{"formula": "dissociation of RhCl₂Br into RhCl₂ and Br in the gas phase", "xc": "r²SCAN-D4//ωB97X-D3(BJ)", "remark": "not checked against measurements; a ground state's spin is unsure", "bond dissociation energy D_0 [eV]": 1.90}
{"formula": "AgCl(CO) → AgCl + CO (gas phase)", "xc": "ωB97M-V//ωB97X-D3(BJ)", "remark": "not checked against measurements", "bond dissociation energy D_0 [eV]": 0.97}
{"formula": "gas-phase dissociation SiHMeCl2 → SiHCl2 + CH3", "xc": "r²SCAN-D4//ωB97X-D3(BJ)", "remark": "not checked against measurements", "bond dissociation energy D_0 [eV]": 3.63}
{"formula": "the gas-phase dissociation GeCl2(OiPr) → GeCl2 + OiPr", "xc": "PBE0-D3(BJ)//ωB97X-D3(BJ)", "remark": "not checked against measurements", "bond dissociation energy D_0 [eV]": 1.73}